Formula  Space group  Case  Theory  Calculated widest DOS gap near the Fermi level EF [eV]  Calculated energy gap between occupied and unoccupied states [eV]
SnGeO4  Cmmm  neutral Sn-on-Ge antisite defect (Sn_Ge), 24-atom cell  HSE  3.190  3.190